monoclinic Cs2GeS3 in C2/m, #12 by r2SCAN+rVV10 -> energy above hull 0.0 meV/atom, cohesive energy 3.64 eV/atom, density 3.61 g/cm³
monoclinic K3Sr2USe6 (potassium strontium uranium selenide) in C2/m, #12 by r2SCAN+rVV10 shifted to the HSE06 gap -> refractive index at 589 nm (perpendicular to the ab plane) 2.29, refractive index at 589 nm (along b) 2.40, refractive index at 589 nm (along a) 2.40